DFT results

With RPBE, we obtain for a single cobalt adatom on Mo(110) whose surface layer is a quarter Ti (remark: not checked against measurements; functionals disagree on its spin; the added element's arrangement is assumed) an adatom migration barrier for hopping in the most favourable direction of 0.633 eV.